First-principles data

Ge₃C (P3m1), neutral vacancy on the Ge sublattice (V_Ge) (site 4 of 6), 32-atom cell / GFN1-xTB (tight binding) / density of states within about 0.4 eV of the Fermi energy: 0.203 states/eV per atom
GeSi₂C₂Sn (P3m1), neutral Si-on-Sn antisite (Si_Sn), 24-atom cell / DFT-LDA / density of states within about 0.4 eV of the Fermi energy: 0.125 states/eV per atom
YRu₃B₂ (P6/mmm) / GGA-PBE / density of states within about 0.4 eV of the Fermi energy: 0.640 states/eV per atom
NbTiS₄ (Pmn2₁) / GGA-PBE / density of states within about 0.4 eV of the Fermi energy: 0.456 states/eV per atom
SnSi₃ (P6̄m2), Sb at the Si position (Sb_Si) (next to 4 Si), 1 in 24 / r²SCAN / density of states within about 0.4 eV of the Fermi energy: 0.124 states/eV per atom
Hf₂TiC₃ (P3̄m1), Zr at the Ti position (Zr_Ti), 1 in 4 / optB88-vdW / density of states within about 0.4 eV of the Fermi energy: 0.149 states/eV per atom
TiNbC₂ (R3̄m), Mo at the Ti position (Mo_Ti), 1 in 7 / GGA-PBEsol / density of states within about 0.4 eV of the Fermi energy: 0.332 states/eV per atom
Ti₃Co₃Ge₂Si (P6̄) / GGA-PBE / density of states within about 0.4 eV of the Fermi energy: 0.744 states/eV per atom